{"formula": "wurtzite GaN", "case": "Fe(Ga), charge -1, spin 2, about Cs symmetry, nucleus: Ga with 4 N at 1.90 to 1.96 Å, 3.19 Å from the atom with the most spin, mean of 2 alike", "xc": "r²SCAN on HSE06 geometries", "remark": "the isotropic part lacks core polarization; in a test radical the isotropic part was over 25% off the all-electron value", "isotropic hf interaction constant a of ⁶⁹Ga [MHz]": 2.07, "b(⁶⁹Ga) (axial hf term, A∥ = a + 2b) [MHz]": 0.47}
{"formula": "m-HfO2", "case": "Ba(Hf), overall spin moment 1 μB when the defect charge is -1, 0 μB when it is -2", "xc": "HISS", "remark": "one charge is never the lowest (negative U)", "total mass-weighted distortion ΔQ (-1/-2) [amu^½ Å]": 4.81, "largest single-atom relaxation between charge states -1 and -2 [Å]": 0.31}